First-principles data

Task: estimate the DFT (PBEsol) result for the (010) surface of PtNiGeSi (space group Pmc21) (17.7 Å film).
Answer: work function 4.8 eV

Q: What does DFT (PBEsol) give for the (11-20) surface of rhombohedral C1 Cl1 La2 (space group R-3m, rhombohedral) (7.6 Å film)?
A: The work function is 2.4 eV.